First-principles data

crystal  space group  system  theory  remark  isotropic hyperfine parameter a(⁶⁹Ga) [MHz]  anisotropic part (A∥ − a_iso)/2 of the ⁶⁹Ga hyperfine interaction [MHz]
ZnGaInO4  P2/m  V_In defect, Ga and Zn ordered in rows, charge -1, spin 1, on the In site with 6 O at a mean 2.19 Å, about C2h symmetry, nucleus: Ga with 5 O at 1.87 to 2.17 Å, 4.8 Å from the atom with the most spin, mean of 4 alike  DD-PBE0 on HSE06 geometries  this charge is never the stable one; the isotropic part lacks core polarization  -1.47  0.11
wurtzite GaN  -  O_N–V_Ga pair, charge +1, spin 3/2, about Cs symmetry, nucleus: Ga with 4 N at 1.93 to 1.95 Å, 1.94 Å from the atom with the most spin, mean of 2 alike  PBEsol on HSE06 geometries  a state with opposed spins is lower; the ground state is unsure; the isotropic part lacks core polarization  -29.2  0.56
ZB GaAs  -  V_Ga–H_i pair, charge -1, spin 1/2, about Cs symmetry, nucleus: Ga with 4 As at 2.46 to 2.49 Å, 2.47 Å from the atom with the most spin, mean of 2 alike  r2SCAN on HSE06 geometries  probably depends on the cell's size; the isotropic part lacks core polarization; in a test radical the isotropic part was over 25% off the all-electron value  13.4  9.01
beta-Ga2O3  C2/m  V_Ga–V_O pair, charge 0, spin 1/2, on the Ga site with 4 O at a mean 1.84 Å and the O site with 3 Ga at a mean 1.91 Å, about Cs symmetry, nucleus: Ga with 4 O at 1.81 to 1.89 Å, 3.29 Å from the atom with the most spin, mean of 2 alike  DD-PBE0 on HSE06 geometries  the isotropic part lacks core polarization  -2.41  0.43
zinc-blende GaP  F-43m  vacancy of P, charge -2, spin 1/2, about C2 symmetry, nucleus: Ga with 3 P at 2.39 to 2.58 Å and 1 Ga at 2.73 Å, 3.25 Å from the atom with the most spin, mean of 2 alike  DD-PBE0 on HSE06 geometries  this charge is never the stable one; rough, as it's sensitive to the k-mesh; the isotropic part lacks core polarization  358  9.91
α-quartz SiO2  -  Ga_Si defect, charge +1, spin 1, about C1 symmetry, nucleus: Ga with 4 O at 1.74 to 1.93 Å, part of the defect, 1.89 Å from the atom with the most spin  r2SCAN on HSE06 geometries  HSE06, which gave the structure, may spread the hole too far; the isotropic part lacks core polarization; in a test radical the isotropic part was over 25% off the all-electron value  -77.6  1.48